DFT results

With PBEsol ΔSCF on r²SCAN+rVV10 geometries, we obtain for a surface Ru atom (bonded to 6 Al and 4 Ru, and to 3 C of the adsorbate; 0.1 Å above the adsorbate-free surface's top heavy atom) beside reacted hexafluorobutadiene (split into 3 × F (on Al and Ru) and C4F3 (on Al and Ru)) on pristine RuAl (110) facet (coverage 1.00 per nm²) (remark: its lab check passed, but had no case like this; other products may be lower) a core-level Ru 3d5/2 binding-energy shift (relative to the substrate's own line) of 0.81 eV.